DFT results

We ran DFT (LDA) on KTlO (C2/m) and found that its calculated energy band gap is 1.1 eV.
When the (001) surface of Ca2LaSbO6 (P21/c) (16.5 Å film) is calculated with r²SCAN+D4 (remark: doubtful: the cells may differ in a second way, such as a distortion that only some of them made, so their differences needn't come from the stated change), the calculated energy band gap is 3.6 eV.
When AgAl2In3Se8 (P-4, No. 81) is calculated with evGW0@r²SCAN, the calculated energy band gap is 1.6 eV.
When the (10-10) surface of Sc4AgCu2Ga (R-3m) (5.4 Å film) is calculated with DFT-PBEsol, the calculated energy band gap is 0.0 eV.